{"formula": "BeAg2GeS4", "sg": "I-4", "xc": "PET-MAD-S 1.6 (machine-learned potential)", "G_VRH [GPa]": 22.15, "E_VRH [GPa]": 59.57, "c11 [GPa]": 90.25, "c12 [GPa]": 55.25, "c13 [GPa]": 53.22, "c33 [GPa]": 75.22}
{"formula": "Hg1 Mg3 S2 Te2", "sg": "P3m1", "xc": "PET-OMat-S (machine-learned potential)", "G_VRH [GPa]": 13.98, "E_VRH [GPa]": 37.57, "c11 [GPa]": 61.18, "c12 [GPa]": 33.42, "c13 [GPa]": 27.56, "c33 [GPa]": 62.08}
{"formula": "Al3 Mn2 Os1", "sg": "P4/mmm", "xc": "MACE-MPA-0 (machine-learned potential)", "G_VRH [GPa]": 70.04, "E_VRH [GPa]": 176.1, "c11 [GPa]": 167.9, "c12 [GPa]": 109.0, "c13 [GPa]": 94.73, "c33 [GPa]": 158.4}
{"formula": "ordered In0.2Ga0.8As", "sg": "I-4m2", "xc": "GFN1-xTB (tight binding)", "G_VRH [GPa]": 25.51, "E_VRH [GPa]": 66.91, "c11 [GPa]": 99.19, "c12 [GPa]": 30.76, "c13 [GPa]": 47.05, "c33 [GPa]": 83.65}
{"formula": "Cu3 Nb1 Ta1 Ti3", "sg": "P4mm", "xc": "PET-OMAD-S (machine-learned potential)", "G_VRH [GPa]": 29.16, "E_VRH [GPa]": 81.81, "c11 [GPa]": 146.5, "c12 [GPa]": 134.2, "c13 [GPa]": 132.7, "c33 [GPa]": 182.6}
{"formula": "C2 S1 Ti4 Zn1", "sg": "P-6m2", "xc": "SevenNet-0 (machine-learned potential)", "G_VRH [GPa]": 67.28, "E_VRH [GPa]": 171.3, "c11 [GPa]": 222.6, "c12 [GPa]": 72.73, "c13 [GPa]": 85.20, "c33 [GPa]": 200.4}
{"formula": "C1 S1 Sc1 Y1", "sg": "P6_3mc", "xc": "PET-MAD-S 1.6 (machine-learned potential)", "G_VRH [GPa]": 80.91, "E_VRH [GPa]": 193.4, "c11 [GPa]": 209.3, "c12 [GPa]": 54.06, "c13 [GPa]": 46.15, "c33 [GPa]": 243.0}
{"formula": "Al1 Cu2 O4 Sc1", "sg": "R-3m", "case": "1/1 superlattice", "xc": "PET-MAD-S 1.6 (machine-learned potential)", "G_VRH [GPa]": 64.60, "E_VRH [GPa]": 171.2, "c11 [GPa]": 244.4, "c12 [GPa]": 85.80, "c13 [GPa]": 96.05, "c33 [GPa]": 501.5}
{"formula": "Al1 Cs1 Ga1 Rb1 S4", "sg": "C2", "xc": "PET-OMAD-S (machine-learned potential)", "G_VRH [GPa]": 7.71, "E_VRH [GPa]": 19.82, "maximum phonon frequency at Γ (simulation cell) [cm⁻¹]": 465.9, "excess enthalpy over a mechanical mixture of C2 CsRbAl2S4 and C2 CsRbGa2S4 [meV atom⁻¹]": -0.586, "Hill-averaged Poisson ratio": 0.285, "polycrystalline longitudinal sound velocity [km/s]": 2.847}
{"formula": "GaSb-I", "case": "3 GPa", "xc": "PET-OMAD-S (machine-learned potential)", "G_VRH [GPa]": 26.16, "E_VRH [GPa]": 68.85, "c11 [GPa]": 84.30, "c12 [GPa]": 51.42, "c44 [GPa]": 35.71, "Hill-averaged Poisson ratio": 0.316, "experiment": "GaSb (F-43m) at ambient pressure: shear modulus = 34 GPa (polycrystal, 298 K), C12 = 41.2 GPa (302 K, ultrasonic pulse-echo); GaSb (cubic, F-43m) at ambient pressure: C11 = 88.5 GPa (298 K); GaSb (sphalerite, F-43m) at ambient pressure: Poisson's ratio = 0.3; GaSb (zinc blende, F-43m) at ambient pressure: C44 = 43.22 GPa (single crystal, 296 K, ultrasound); GaSb (zincblende, F-43m) at ambient pressure: Young's modulus = 88 GPa (isotropic polycrystal average)"}
{"formula": "ordered Pd4Te0.5S0.5", "sg": "P-4", "xc": "PET-MAD-S 1.6 (machine-learned potential)", "G_VRH [GPa]": 36.48, "E_VRH [GPa]": 100.6, "maximum phonon frequency at Γ (simulation cell) [cm⁻¹]": 261.8, "excess enthalpy over a mechanical mixture of P-421c Pd4S and P-421c Pd4Te [meV atom⁻¹]": 2.879, "Hill-averaged Poisson ratio": 0.378, "polycrystalline longitudinal sound velocity [km/s]": 4.226}
{"formula": "CsTaTeO6", "sg": "P312", "xc": "MACE-MPA-0 (machine-learned potential)", "G_VRH [GPa]": 19.49, "E_VRH [GPa]": 50.60, "c11 [GPa]": 131.8, "c12 [GPa]": 65.95, "c13 [GPa]": 10.33, "c33 [GPa]": 37.13}
{"formula": "In1 La1 Mg1 Sr1", "sg": "F-43m", "xc": "PET-OMat-S (machine-learned potential)", "G_VRH [GPa]": 17.15, "E_VRH [GPa]": 43.64, "c11 [GPa]": 41.89, "c12 [GPa]": 26.88, "c44 [GPa]": 29.54, "Hill-averaged Poisson ratio": 0.272}
{"formula": "Sr2ZnHg3Al4", "sg": "Amm2", "xc": "PET-OMAD-S (machine-learned potential)", "G_VRH [GPa]": 28.25, "E_VRH [GPa]": 72.87, "maximum phonon frequency at Γ (simulation cell) [cm⁻¹]": 267.1, "excess enthalpy over a mechanical mixture of I4/mmm SrZn2Al2 and I4/mmm SrHg2Al2 [meV atom⁻¹]": -4.728, "Hill-averaged Poisson ratio": 0.290, "polycrystalline longitudinal sound velocity [km/s]": 3.659}
{"formula": "Hf1 S4 Se2 Zr2", "sg": "P-3m1", "xc": "PET-OMat-S+D3(BJ) (machine-learned potential)", "G_VRH [GPa]": 27.78, "E_VRH [GPa]": 67.97, "c11 [GPa]": 127.6, "c12 [GPa]": 31.43, "c13 [GPa]": 10.17, "c33 [GPa]": 52.04}
{"formula": "Cl4 Cs1 In1 Rb2", "sg": "P2/m", "xc": "GGA-PBEsol", "G_VRH [GPa]": 7.45, "E_VRH [GPa]": 19.59, "maximum phonon frequency at Γ (simulation cell) [cm⁻¹]": 149.9, "Hill-averaged Poisson ratio": 0.315, "polycrystalline longitudinal sound velocity [km/s]": 2.897, "transverse sound velocity vt of the polycrystalline aggregate [km/s]": 1.507}
{"formula": "monoclinic Ag2CO3", "xc": "r²SCAN", "G_VRH [GPa]": 17.13, "E_VRH [GPa]": 47.34, "Hill-averaged Poisson ratio": 0.382, "polycrystalline longitudinal sound velocity [km/s]": 3.830, "transverse sound velocity vt of the polycrystalline aggregate [km/s]": 1.676}
{"formula": "Y2Se2Te", "sg": "Immm", "xc": "GAM", "G_VRH [GPa]": 19.66, "E_VRH [GPa]": 50.02, "Hill-averaged Poisson ratio": 0.272, "polycrystalline longitudinal sound velocity [km/s]": 3.715, "transverse sound velocity vt of the polycrystalline aggregate [km/s]": 2.079}
{"formula": "KAgHfF6", "sg": "P312", "xc": "PET-MAD-S 1.6 (machine-learned potential)", "G_VRH [GPa]": 8.34, "E_VRH [GPa]": 22.43, "c11 [GPa]": 49.40, "c12 [GPa]": 35.81, "c13 [GPa]": 19.55, "c33 [GPa]": 18.51}
{"formula": "Cs1 Rb1 S1", "sg": "F-43m", "xc": "PET-MAD-S 1.6 (machine-learned potential)", "G_VRH [GPa]": 6.14, "E_VRH [GPa]": 16.35, "c11 [GPa]": 28.83, "c12 [GPa]": 9.91, "c44 [GPa]": 4.56, "Hill-averaged Poisson ratio": 0.332}
{"formula": "Ga1 La2 Ni1", "sg": "P4/mmm", "xc": "MACE-MPA-0 (machine-learned potential)", "G_VRH [GPa]": 15.06, "E_VRH [GPa]": 41.14, "c11 [GPa]": 75.04, "c12 [GPa]": 32.35, "c13 [GPa]": 44.99, "c33 [GPa]": 65.66}
{"formula": "Al2 Ge1 Li2 Si1", "sg": "P-4m2", "xc": "GGA-PBEsol", "G_VRH [GPa]": 52.34, "E_VRH [GPa]": 123.1, "maximum phonon frequency at Γ (simulation cell) [cm⁻¹]": 409.4, "excess enthalpy over a mechanical mixture of F-43m LiAlGe and F-43m LiAlSi [meV atom⁻¹]": -0.454, "Hill-averaged Poisson ratio": 0.176, "polycrystalline longitudinal sound velocity [km/s]": 7.031}
{"formula": "C1 Ti4", "sg": "I4_1/amd", "xc": "PET-OMAD-S (machine-learned potential)", "G_VRH [GPa]": 61.42, "E_VRH [GPa]": 161.5, "c11 [GPa]": 274.4, "c12 [GPa]": 79.03, "c13 [GPa]": 98.60, "c33 [GPa]": 209.8}
{"formula": "Ag2 Cd1 Ge1 S2 Se2", "sg": "Fmm2", "xc": "SevenNet-l3i5 (machine-learned potential)", "G_VRH [GPa]": 12.09, "E_VRH [GPa]": 33.43, "Hill-averaged Poisson ratio": 0.383, "polycrystalline longitudinal sound velocity [km/s]": 3.544, "transverse sound velocity vt of the polycrystalline aggregate [km/s]": 1.544, "θD^el [K]": 176.4}
{"formula": "Mo6 Nb1 Ta2", "sg": "P-31m", "xc": "PET-OMat-S (machine-learned potential)", "G_VRH [GPa]": 85.59, "E_VRH [GPa]": 228.4, "c11 [GPa]": 342.9, "c12 [GPa]": 170.3, "c13 [GPa]": 183.5, "c33 [GPa]": 306.2}
{"formula": "N2 Sc1 Y1", "sg": "P4mm", "xc": "PET-OMat-S (machine-learned potential)", "G_VRH [GPa]": 127.3, "E_VRH [GPa]": 304.3, "c11 [GPa]": 341.5, "c12 [GPa]": 73.53, "c13 [GPa]": 85.53, "c33 [GPa]": 325.4}
{"formula": "Hg4 Mg2 S1 Te5", "sg": "P3m1", "xc": "PET-OMAD-S (machine-learned potential)", "G_VRH [GPa]": 10.92, "E_VRH [GPa]": 30.02, "c11 [GPa]": 58.01, "c12 [GPa]": 32.88, "c13 [GPa]": 27.77, "c33 [GPa]": 67.27}
{"formula": "ordered ScSb0.25As0.75", "sg": "Pm-3m", "xc": "PET-OMAD-S (machine-learned potential)", "G_VRH [GPa]": 44.06, "E_VRH [GPa]": 111.6, "maximum phonon frequency at Γ (simulation cell) [cm⁻¹]": 291.1, "excess enthalpy over a mechanical mixture of Fm-3m ScSb and Fm-3m ScAs [meV atom⁻¹]": 49.45, "Hill-averaged Poisson ratio": 0.267, "polycrystalline longitudinal sound velocity [km/s]": 5.172}
{"formula": "Bi1 Ca1 H1 Mg1", "sg": "P4/nmm", "xc": "GGA-PBEsol", "G_VRH [GPa]": 26.35, "E_VRH [GPa]": 64.69, "c11 [GPa]": 83.81, "c12 [GPa]": 18.34, "c13 [GPa]": 22.61, "c33 [GPa]": 63.41}
{"formula": "Cd1 In1 O4 Y1", "sg": "R3m", "xc": "MACE-MPA-0 (machine-learned potential)", "G_VRH [GPa]": 27.70, "E_VRH [GPa]": 77.37, "c11 [GPa]": 185.9, "c12 [GPa]": 146.4, "c13 [GPa]": 71.90, "c33 [GPa]": 185.6}
{"formula": "Cu1 In1 Ti1", "sg": "P6_3/mmc", "xc": "SevenNet-l3i5 (machine-learned potential)", "G_VRH [GPa]": 33.07, "E_VRH [GPa]": 90.44, "Hill-averaged Poisson ratio": 0.367, "polycrystalline longitudinal sound velocity [km/s]": 4.602, "transverse sound velocity vt of the polycrystalline aggregate [km/s]": 2.108, "θD^el [K]": 276.0}
{"formula": "As3 Ga6 N1 P2", "sg": "P3m1", "xc": "GGA-PBEsol", "G_VRH [GPa]": 40.62, "E_VRH [GPa]": 104.4, "c11 [GPa]": 133.5, "c12 [GPa]": 62.76, "c13 [GPa]": 41.87, "c33 [GPa]": 168.4}